| Compound | Space group | Theory | Bulk modulus B [GPa] | Elastic shear modulus [GPa] | Elastic modulus (E) [GPa] |
|---|---|---|---|---|---|
| ThAu3N | P4/nmm | r²SCAN | 118 | 29 | 79 |
| K2BaTe2 | P-3m1 | r²SCAN+rVV10 | 21 | 9 | 24 |